Computed values

Task: estimate the PBEsol+D3(BJ) result for a 2D sheet of Tl₂O (two layers, parallel, Tl over O).
Answer: binding energy of the two layers 0.706 J/m²

Task: estimate the PBEsol+D3(BJ) result for a 2D sheet of Bi₂S₃ (two layers, turned 180°, S over Bi).
Answer: binding energy of the two layers 0.627 J/m²

Task: estimate the DFT (LDA) result for a 2D sheet of ZrS₂ (two layers, parallel, S over a deeper S).
Answer: binding energy of the two layers 0.296 J/m²

Task: estimate the revPBE+D3(BJ) result for a 2D sheet of CuI (two layers, turned 180°, I over a hollow).
Answer: binding energy of the two layers 0.482 J/m²

Task: estimate the PBE+D3(BJ) result for a 2D sheet of Zn₂AsBr (two layers, turned 180°, Br over As).
Answer: binding energy of the two layers 0.196 J/m²

Q: What does PET-OMat-S+D3(BJ) (machine-learned potential) give for a 2D sheet of PtSe₂ (two layers, parallel, Se over Se)?
A: The binding energy of the two layers is 0.320 J/m².

Task: estimate the PET-MAD-S 1.6+D3(BJ) (machine-learned potential) result for a sheet of InGaSe2 (two layers, turned 180°, Se over Ga).
Answer: binding energy of the two layers 0.294 J/m²

Task: estimate the r2SCAN+rVV10 result for a 2D sheet of MoSTe (two layers, parallel, Te over a hollow).
Answer: binding energy of the two layers 0.368 J/m²

Task: estimate the PET-MAD-S 1.6+D3(BJ) (machine-learned potential) result for a 2D sheet of InSe (two layers, turned 180°, Se over Se).
Answer: binding energy of the two layers 0.167 J/m²

Q: What does DFT (LDA) give for a 2D sheet of MoTe₂ (two layers, turned 180°, Te over a hollow)?
A: The binding energy of the two layers is 0.184 J/m².

Q: What does PBE+D3(BJ) give for a 2D sheet of CdCl₂ (two layers, parallel, Cl over Cd)?
A: The binding energy of the two layers is 0.183 J/m².

Task: estimate the PBE+D3(BJ) result for a 2D sheet of ordered AlSe₀.₅S₀.₅ (two layers, turned 180°, Se over S).
Answer: binding energy of the two layers 0.190 J/m²